Computed values

## SrSiCl6 (Fm-3m), on the lattice of BaSiCl6
LDA results
remark: doubtful
hole effective mass mh* harmonically averaged over directions: 2.243 m_e

## trigonal Ba₂In₃GaO₈ (P3)
LDA+U results
remark: doubtful
hole effective mass mh* harmonically averaged over directions: 0.953 m_e

## rhombohedral barium hexafluoronickelate(IV) (R-3m), +4.5% (0001) biaxial strain, out-of-plane dimension fixed
PBEsol results
remark: doubtful
hole effective mass mh* harmonically averaged over directions: 6.262 m_e

## tetragonal InGa₆P₇ (I-4m2)
r2SCAN results
hole effective mass mh* harmonically averaged over directions: 0.247 m_e